formula & case & method & remark & result \\
\hline
clean Ru(0001) surface & reaction [CO2]H* + RuO4 → [CO2]ORuO2(OH)* at a full inhibitor layer of HCOOH (bound by HCOOH → CHO2* + ½ H2; 7.6 per nm²), 1.57 nm² of surface per supercell & optB88-vdW//r2SCAN+rVV10 & not checked against measurements & transition-state energy referenced to the reactants at infinite separation -0.09 eV; activation barrier from the adsorbed state 1.14 eV; final-state energy with products adsorbed, relative to reactants at infinite separation -1.89 eV \\
Si$_{40}$O$_{70}$ model of amorphous SiOₓ with x = 1.75 & reaction Si-Si + HF → Si-F + H-Si of one molecule with one Si-Si bond, at one 2.35 Å bond picked for a low product, with the attacked Si bonded to 3 O and 1 Si, and the leaving Si to 3 O and 1 Si at angles of 106°, 111° and 113° to the bond & rev-vdW-DF2 on r2SCAN+rVV10 geometries & barely checked against measurements; the glass is a bond-switching model; other bonds change too; probably about 0.2 eV too low, to judge by coupled cluster on molecules & reaction barrier measured from the free molecule and the empty glass 1.29 eV; barrier height from the molecule's lowest-energy configuration adjacent to the bond 1.72 eV \\
non-crystalline Si$_{3}$N$_{4}$ with 4.3 surface NH$_{2}$ and 4.3 surface NH per square nanometer & reaction N-H* + MoCl5 → N-MoCl4* + HCl at a full inhibitor layer of methanesulfonic acid (bound by MeSO3H + NH2* → CH3SO3* + NH3; 3.4 per nm²), 1.16 nm² of surface per supercell & r2SCAN+rVV10 & not checked against measurements; an unconfirmed saddle; its edge-sharing tetrahedra may be unusually reactive; one patch of a glass that a learned potential made; the slab has a lower form & transition-state energy referenced to the reactants at infinite separation 1.25 eV; activation barrier from the adsorbed state 2.06 eV; shift of the transition-state energy by the inhibitor, inhibited less uninhibited surface, each at its best site 2.24 eV \\
amorphous SiO$_{2}$ surface with an OH density of 4.1 nm⁻² & reaction O-H* + Ru(dmbd)(CO)3 → O-Ru(CO)3(dmbd·H)* (Ru(dmbd)(CO)3 = tricarbonyl(2,3-dimethylbutadiene)ruthenium) at a full inhibitor layer of trimethoxy(propyl)silane (bound by Si(nPr)(OMe)3 + H* → SiC5H13O2* + CH4O; 2.8 per nm²), less one molecule per cell,, 1.45 nm² of surface per supercell & r2SCAN+rVV10 & not checked against measurements; an unconfirmed saddle; one patch of a glass that a learned potential made; the slab has a lower form & transition-state energy referenced to the reactants at infinite separation 1.13 eV; activation barrier from the adsorbed state 2.03 eV \\
amorphous TiO$_{2}$ surface with an OH density of 4.1 nm⁻² & reaction O-[C6H11]* + Hf(NMe2)4 → O-Hf(NMe2)3* + [C6H11]NMe2 (Hf(NMe2)4 = tetrakis(dimethylamido)hafnium) at a full inhibitor layer of 3-hexyne (bound by hexyne + H* → C6H11*; 2.7 per nm²), less one molecule per cell,, 1.46 nm² of surface per supercell & rev-vdW-DF2//r2SCAN+rVV10 & not checked against measurements; one patch of a glass that a learned potential made & transition-state energy referenced to the reactants at infinite separation -0.14 eV; activation barrier from the adsorbed state 0.56 eV; final-state energy with products adsorbed, relative to reactants at infinite separation -1.90 eV; reaction energy to the fully separated products, referenced to the separated reactants -1.38 eV \\
clean Mo(110) surface & reaction [O]* + Ru(tmm)(CO)3 → [O]Ru(tmm)(CO)2* + CO (Ru(tmm)(CO)3 = tricarbonyl(trimethylenemethane)ruthenium) at a full inhibitor layer of acetic acid (bound by AcOH → C2H3O* + O* + ½ H2; 3.9 per nm²), less one molecule per cell,, 1.54 nm² of surface per supercell & optB88-vdW//r2SCAN+rVV10 & not checked against measurements; from a constrained structure, not a true saddle; the top may be a constrained point on the way into the layer & transition-state energy referenced to the reactants at infinite separation 0.25 eV \\
amorphous Al$_{2}$O$_{3}$ surface with an OH density of 7.2 nm⁻² & reaction O-H* + HfCpCl3 → O-HfCl3* + CpH (HfCpCl3 = trichloro(cyclopentadienyl)hafnium), 1.11 nm² of surface per supercell & optB88-vdW//r2SCAN+rVV10 & r2SCAN+rVV10 missed its lab check on barriers; a higher saddle may lie on the way; one patch of a glass that a learned potential made; other bonds change too; the slab has a lower form & transition-state energy referenced to the reactants at infinite separation -0.72 eV \\
clean TiN(100) & reaction Ru(tmm)(CO)3 → Ru(tmm)(CO)2* + CO* (Ru(tmm)(CO)3 = tricarbonyl(trimethylenemethane)ruthenium) at a full inhibitor layer of butylphosphonic acid (bound by BuPO3H2 → PC4H10O3* + ½ H2; 5.6 per nm²), 1.78 nm² of surface per supercell & rev-vdW-DF2//r2SCAN+rVV10 & not checked against measurements; a surface atom is drawn up, over an unknown barrier; from a constrained structure, not a true saddle; its electronic state is in doubt & transition-state energy referenced to the reactants at infinite separation 10.63 eV; activation barrier from the adsorbed state 10.94 eV; shift of the transition-state energy by the inhibitor, inhibited less uninhibited surface, each at its best site 10.93 eV \\